| compound | space group | system | method | volume [Å³ per atom] |
|---|---|---|---|---|
| ordered Mg0.25Cd0.25Hg0.5Se | I-42m, No. 121 | -0.8% uniaxial strain along [100] | DFT-HSE06 | 28 |
| Ca4MgTe5 | Immm, No. 71 | -1% biaxial strain in the (001) plane | PET-OMat-S (machine-learned potential) | 31 |